Computed values

## Ni2GeSi (space group Pmc21)
DFT (PBE) results
DOS within ~0.2 eV of EF: 0.274 states/eV per atom